DFT results

orthorhombic intermetallic Rb2Au3Hg (Pmma, #51) was studied in r2SCAN, where its energy of formation equals -0.28 eV per atom.